Simulation summary

α-cristobalite SiO2(101) with 4.9 single silanols per nm², reaction O-AsCl2* + H2O → O-AsCl(OH)* + HCl (co-reactant's ligand exchange; following O-H* + AsCl3 → O-AsCl2* + HCl; the grafted As is bonded to one O of the surface), 1.63 nm² cell by RPBE//r2SCAN+rVV10 (remark: r2SCAN+rVV10 missed its lab check on barriers; a higher saddle may lie on the way) => E_a (from the adsorbed state) 1.06 eV, ΔE_TS (vs. separated reactants) 0.65 eV, E(TS) − E(adsorbed products) 0.51 eV, overall barrier E_b (biggest climb from any state to a downstream state, up to and including desorption) 1.06 eV
Si(110) surface with its remaining dangling bonds terminated by H, reaction Si2H6(g) → Si2H5* + H* (dissociative adsorption) at two top atoms that face each other across a trough (bare Si and bare Si), 1.25 nm² surface cell by rev-vdW-DF2//r2SCAN+rVV10 (remark: r2SCAN+rVV10 missed its lab check on barriers; a barrierless path may exist) => activation barrier from the adsorbed state 0.04 eV, energy of the transition state above the separated reactants -0.23 eV, reverse activation energy 2.22 eV, overall barrier height, largest energy difference between any state and a later, higher one 0.04 eV